Crystal, Case, Method, Remark, Local s spin magnetization inside the PAW sphere [electrons], α minus β p-electron population in the atom's PAW sphere [electrons]
am-InGaZnO4, "O atom (neighbours Ga at 1.88 Å (which has 5 O), Zn at 1.96 Å (3 O), In at 2.07 Å (4 O); 2.64 Å from the defect) at an O vacancy (charge +1; the missing O was bonded to 1 In, 1 Ga and 1 Zn; nearest metals Ga at 1.7 Å, Zn at 2.1 Å, In at 2.2 Å, Zn at 2.8 Å and Zn at 3.0 Å)", HSE06 on r2SCAN geometries, a learned potential made the glass; this form is never the stable one in HSE06, 0.002, 0.051